Simulation summary

| Compound | System | Theory | Remark | log10 of the uptake rate ratio of Ru(0001) to Al2O3 at 150 °C | log10 of the uptake rate ratio of Ru(0001) to Al2O3 at 250 °C | log10 of the uptake rate ratio of Ru(0001) to Al2O3 at 350 °C |
|---|---|---|---|---|---|---|
| bare Ru(0001) versus amorphous Al2O3 with 7.2 OH per nm² | initial uptake of bis(ethylcyclopentadienyl)ruthenium after the inhibitor 3-hexyne (100 Pa; a layer with a one-molecule gap in each cell wherever it stays), precursor at 10 Pa | transition-state theory on rev-vdW-DF2//r2SCAN+rVV10 (no better than guessing on published processes) | this method missed its lab check on sticking probabilities; first steps on ideal surfaces, not a film's selectivity; one patch of a glass that a learned potential made; the slab has a lower form; this approach missed its lab check on selectivity; uptake on Ru(0001) is rough | 11.3 | 9.2 | 7.9 |